Calculated properties

According to DFT-r2SCAN, TaAu3 in P-6m2 has a V/N of 17.6 Å³/atom.
At the DFT-r2SCAN level, monoclinic Ba3SrCa2S6 in Cm shows a V/N of 28.7 Å³/atom.
According to PET-OMat-S (machine-learned potential), orthorhombic AlB4N5 in Imm2 (at 12 GPa) has a V/N of 6.5 Å³/atom.
According to N12, monoclinic Li2AlCoO4 in P2/m has a V/N of 7.8 Å³/atom.